Computed values

With r²SCAN+rVV10, we obtain for MoCl5 adsorbed on a full inhibitor layer of phenol (bound by phenol → C6H5O* + ½ H2; 5.6 per nm²) on bare TiN(100) (1.78 nm² cell) (remark: its electronic state is in doubt; the adsorbed precursor is ionized, so this holds only at about one per cell) a shortest distance from the molecule's Cl to an inhibitor's H of 2.69 Å, a height of the precursor's Mo above the undisturbed layer's top heavy atom of 3.7 Å and a net Bader charge of the adsorbed molecule of -0.65 e.

Calculations on MoCl5 adsorbed on a full inhibitor layer of aniline (bound by aniline + OH* → C6H6N* + H2O; 3.3 per nm²) on (0001)-oriented hexagonal La₂O₃ with a hydroxyl-terminated surface carrying 10.0 OH sites per nm² (1.20 nm² cell) with r²SCAN+rVV10 (remark: the adsorbed precursor is ionized, so this holds only at about one per cell; the slab has a lower form; the surface has many forms, and lower ones may exist) yield a shortest distance from the molecule's Cl to an inhibitor's H of 2.63 Å, a height of the precursor's Mo above the undisturbed layer's top heavy atom of 1.2 Å and a net Bader charge of the adsorbed molecule of -0.61 e.

With r²SCAN+rVV10, we obtain for MoCl5 adsorbed on a full inhibitor layer of octylphosphonic acid (bound by OctPO3H2 → PC8H18O3* + ½ H2; 5.9 per nm²), less one molecule per cell, on clean (110) facet of Mo (1.54 nm² cell) (remark: the adsorbed precursor is ionized, so this holds only at about one per cell; the reference layer relaxed to a lower form) a shortest distance from the molecule's Cl to an inhibitor's H of 2.57 Å, a height of the precursor's Mo above the undisturbed layer's top heavy atom of 1.5 Å and a net Bader charge of the adsorbed molecule of -0.54 e.

With r²SCAN+rVV10, we obtain for HfCl4 adsorbed on a full inhibitor layer of p-toluidine (bound by toluidine → C7H8N* + ½ H2; 1.9 per nm²) on clean (0001) facet of Ru (1.57 nm² cell) a shortest distance from the molecule's Cl to an inhibitor's H of 2.53 Å, a shortest distance from the molecule's Hf to an inhibitor's N of 2.29 Å, a height of the precursor's Hf above the undisturbed layer's top heavy atom of 1.5 Å and a net Bader charge of the adsorbed molecule of -0.13 e.